Simulation summary

We ran PBEsol on the band of the O-H stretch of OH bonded to Si (2 modes per cell) at the reacting site before the step O-H* + SiMe2(NMe2)2 → O-SiMe(NMe2)2* + CH4 on amorphous SiO$_{2}$ surface carrying 4.1 × 10¹⁴ OH/cm² (1.5 nm² per periodic cell) (remark: not checked against measurements; one small patch, and a learned potential made the glass) and found that its infrared intensity (per cell, field normal to the surface) is 67 km/mol.
We ran r2SCAN+rVV10 on the band of the O-H stretch of hydrogen-bonded OH bonded to two Hf (one mode per cell) at the reacting site after the step O-H* + O-HfCl3* → (O)2HfCl2* + HCl (earlier: HfCl4 binds at O-H and loses Cl as HCl) on hydroxylated monoclinic HfO$_{2}$(-111) slab carrying 2.3 bridging and 2.3 terminal OH groups per square nanometer (1.3 nm² per periodic cell) (remark: not checked against measurements; the product may have lower forms) and found that its infrared intensity (per cell, field normal to the surface) is 27 km/mol.
We ran rev-vdW-DF2 on the band of the rock of NH2 bonded to Si (one mode per cell) at the reacting site after the step N-H* + SiH3(NiPr2) → N-SiH3* + HNiPr2 on β-Si$_{3}$N$_{4}$(0001) with NH$_{2}$ and NH coverages of 6.0 and 6.0 nm⁻² (1.5 nm² per periodic cell) (remark: not checked against measurements; the product may have lower forms; less sure, as it couples to atoms that were held) and found that its infrared intensity (per cell, field normal to the surface) is 0.1 km/mol.
When the band of the bend of SiH bonded to three Si (2 modes per cell) at the reacting site before the step Si-H* + Si(nPr)(OMe)3 → Si-Si(nPr)(OMe)2* + MeOH on (2×1)-reconstructed Si(100) surface with each dimer atom capped by a single H (1.2 nm² per periodic cell) is calculated with r2SCAN+rVV10 (remark: not checked against measurements; this method's intensities are noisy on Si and Ge, and weak ones by twofold or more), the infrared intensity (per cell, field normal to the surface) is 0.9 km/mol.
We ran r2SCAN+rVV10 on the band of the O-H stretch of OH bonded to Al (7 modes per cell) on α-Al$_{2}$O$_{3}$(0001) (hydroxylated, terminal OH: 5.1 nm⁻², bridging OH: 5.1 nm⁻²) (1.4 nm² per periodic cell) (remark: not checked against measurements) and found that its infrared intensity (per cell, field normal to the surface) is 180 km/mol.